Computed values

* P42/nmc tetragonal ZrO2 containing 6.25% silicon on the metal sites, lattice-matched to the polar phase's (111) plane under -3% biaxial strain, own minimum-energy orientation, cation disorder from a single Zr30Si2O64 SQS: r2SCAN+rVV10 (remark: the tetragonal cell is distorted, and is tetragonal only on average) mass density ρ 5.947 g/cm^3, effective frequency of the polar lattice vibrations 266 1/cm
* P42/nmc tetragonal HfO2, Nd on 12.5% of cation sites, compensating O vacancies on 3.12% of O sites, fully relaxed, single Hf28Nd4O62 SQS: r2SCAN+rVV10 (remark: the tetragonal cell is distorted, and is tetragonal only on average) mass density ρ 10.071 g/cm^3
* t-phase (P42/nmc) HfO2 with an uncompensated O-vacancy concentration of 3.12% of O sites, Hf32O62 supercell in its lowest-energy orientation, clamped to the -2% biaxially strained (001) plane of the polar phase: r2SCAN+rVV10 mass density ρ 10.650 g/cm^3, effective frequency of the polar lattice vibrations 156 1/cm